compound & symmetry & system & method & result \\
\hline
Ca-Sc-Au-Al compound CaScAu₄Al₂ & R3̄m & point defect Si_{Al}, sublattice concentration 1/8 & r²SCAN & lattice constant a 4.470 angstrom; unit-cell parameter c 26.99 angstrom; average nearest-neighbor distance at the 6-coordinate dopant site 2.739 angstrom; relative variation of the volume per atom 1.129 % \\
mercury zinc telluride (Hg₃Zn₄Te₇) & P1 & point defect Al_{Hg} (site 1 of 3), sublattice concentration 1/6 & r²SCAN & lattice constant a 4.447 angstrom; unit cell dimension b 9.977 angstrom; unit-cell parameter c 10.95 angstrom; average nearest-neighbor distance at the 4-coordinate dopant site 2.654 angstrom; relative variation of the volume per atom -0.162 % \\
lithium radium silver arsenide (LiRaAgAs₂) & F222 & - & r²SCAN & lattice constant a 6.623 angstrom; unit cell dimension b 6.625 angstrom; unit-cell parameter c 10.81 angstrom; density ρ 6.870 g/cm^3; average nearest-neighbor distance 2.838 angstrom; mean bond length at the Li site for 4-fold coordination 2.734 angstrom \\
Si₅C₃ & I4̄2m & - & r²SCAN & lattice constant a 4.646 angstrom; unit-cell parameter c 9.208 angstrom; density ρ 2.948 g/cm^3; average nearest-neighbor distance 1.964 angstrom; mean bond length at the Si site for 3-fold coordination 2.000 angstrom \\
Cs₂PtCl₂Br₂ & Pmm2 & - & HSE06 & lattice constant a 4.865 angstrom; unit cell dimension b 7.691 angstrom; unit-cell parameter c 7.688 angstrom \\
BaHOBr & Pnma & point defect I_{Br}, sublattice concentration 1/8 & HSE06 & lattice constant a 7.663 angstrom; unit cell dimension b 4.401 angstrom; unit-cell parameter c 10.85 angstrom; average nearest-neighbor distance at the 2-coordinate dopant site 2.929 angstrom; relative variation of the volume per atom 1.980 % \\
Ba-Ga-Sn compound Ba₅Ga₅Sn & P6̄m2 & point defect As_{Sn}, sublattice concentration 1/4 & r²SCAN & lattice constant a 5.966 angstrom; unit-cell parameter c 10.98 angstrom; average nearest-neighbor distance at the 5-coordinate dopant site 3.398 angstrom; relative variation of the volume per atom -1.241 % \\
Na2CaZn2O4 & C2/m & - & r²SCAN & lattice constant a 11.11 angstrom; unit cell dimension b 3.351 angstrom; unit-cell parameter c 8.155 angstrom \\
hafnium tantalum vanadium carbide (Hf₂Ta₂V₃C₇) & R3̄m & point defect Zr_{Ta}, dopant: Zr, 16.7% & r²SCAN & lattice constant a 3.125 angstrom; unit-cell parameter c 52.86 angstrom; average nearest-neighbor distance at the 6-coordinate dopant site 2.265 angstrom; relative variation of the volume per atom 0.770 % \\
Co & Fm-3m & W substituting for Co, 1 in 27 & r²SCAN & lattice constant a 3.531 angstrom; average nearest-neighbor distance at the 12-coordinate dopant site 2.529 angstrom; relative variation of the volume per atom 1.632 % \\
Cr-Pt-Pd compound CrPtPd₆ & P4/mmm & point defect Ag_{Pt}, sublattice concentration 1/4 & r²SCAN & lattice constant a 5.521 angstrom; unit-cell parameter c 3.919 angstrom; average nearest-neighbor distance at the 12-coordinate dopant site 2.794 angstrom; relative variation of the volume per atom 0.372 % \\
Mg-Zr-Al compound MgZr₆Al & P4/mmm & point defect In_{Mg}, sublattice concentration 1/4 & r²SCAN & lattice constant a 4.430 angstrom; unit-cell parameter c 8.834 angstrom; average nearest-neighbor distance at the 12-coordinate dopant site 3.157 angstrom; relative variation of the volume per atom -0.163 % \\
BaAuSbTe₃ & P2₁/m & - & r²SCAN & lattice constant a 9.277 angstrom; unit cell dimension b 4.511 angstrom; unit-cell parameter c 9.939 angstrom; density ρ 6.866 g/cm^3; average nearest-neighbor distance 3.030 angstrom; lattice parameter β (conventional cell) 102.7 deg \\
lanthanum gallium selenide (LaGaSe₂) & Pm & point defect Te_{Se} (next to 1 Ga), dopant: Te, 4.17% & HSE06 & lattice constant a 4.225 angstrom; unit cell dimension b 4.277 angstrom; unit-cell parameter c 5.886 angstrom; mean distance between the dopant and the closest atom 2.628 angstrom; relative variation of the volume per atom 0.960 % \\
SnSiGe₂ & P3m1 & - & r²SCAN & lattice constant a 4.110 angstrom; unit-cell parameter c 27.23 angstrom \\
Ba2MgPd4Sb3 & P-4m2 & - & r²SCAN & lattice constant a 4.705 angstrom; unit-cell parameter c 10.85 angstrom \\
WMoGe₂Si₂ & P4/mmm & - & r²SCAN & lattice constant a 3.263 angstrom; unit-cell parameter c 8.004 angstrom; density ρ 9.378 g/cm^3; average nearest-neighbor distance 2.623 angstrom; minimum atomic pair distance r_min 2.557 angstrom \\
Ta₂NbSi₃C₆ & P3m1 & point defect N_{C} (site 6 of 6), sublattice concentration 1/24 & r²SCAN & lattice constant a 3.204 angstrom; unit-cell parameter c 16.40 angstrom; average nearest-neighbor distance at the 4-coordinate dopant site 1.977 angstrom; relative variation of the volume per atom -0.444 % \\
Ge₃SSeTe & Cm & - & PBEsol & lattice constant a 7.046 angstrom; unit cell dimension b 3.958 angstrom; unit-cell parameter c 9.616 angstrom; density ρ 5.655 g/cm^3; average nearest-neighbor distance 2.618 angstrom; lattice parameter β (conventional cell) 90.95 deg \\
In₅N₂As₃ & Cm & point defect C_{N}, sublattice concentration 1/6 & r²SCAN & lattice constant a 6.834 angstrom; unit cell dimension b 20.48 angstrom; unit-cell parameter c 3.902 angstrom; average nearest-neighbor distance at the 4-coordinate dopant site 2.219 angstrom; relative variation of the volume per atom 0.119 % \\
LaAuAsH & P3m1 & point defect S_{As}, sublattice concentration 1/8 & r²SCAN & lattice constant a 4.386 angstrom; unit-cell parameter c 4.555 angstrom; average nearest-neighbor distance at the 3-coordinate dopant site 2.933 angstrom; relative variation of the volume per atom 0.676 % \\
Pt-Cu-Al compound PtCu₃Al₃ & R3m & point defect Hg_{Al} (next to 9 Al and 3 Pt), sublattice concentration 1/12 & r²SCAN & lattice constant a 2.790 angstrom; unit-cell parameter c 43.57 angstrom; average nearest-neighbor distance at the 12-coordinate dopant site 2.796 angstrom; relative variation of the volume per atom 1.401 % \\
aluminum nitride (AlN) & F4̄3m & point defect Co_{Al}, dopant: Co, 12.5% & r²SCAN & lattice constant a 4.382 angstrom; average nearest-neighbor distance at the 4-coordinate dopant site 1.936 angstrom; relative variation of the volume per atom 0.853 % \\
V₂AlC MAX phase & P6₃/mmc & point defect Li_{Al}, sublattice concentration 1/8 & PBEsol & lattice constant a 2.878 angstrom; unit-cell parameter c 13.08 angstrom; average nearest-neighbor distance at the 12-coordinate dopant site 2.812 angstrom; relative variation of the volume per atom 0.316 % \\